unpassivated GaAs(110) surface, etch step CH3F(g) → CH3 (on 1 As) + F (on 1 Ga) (CH3F breaking its C-F bond), simulation cell of 1.35 nm² by r2SCAN+rVV10 -> scissile F–C bond length in the transition structure 1.79 angstrom, lower limit of the transition-state imaginary vibrational frequency 490 cm-1
clean (111) surface of aluminum, etch step CH3F(g) → CH3 (on 1 Al) + F (on 1 Al) (CH3F breaking its C-F bond), surface area of 1.10 nm² per cell by r2SCAN+rVV10 -> r(F-C) at the TS, bond broken 1.80 angstrom, lower limit of the imaginary vibrational frequency at the transition state 718 cm-1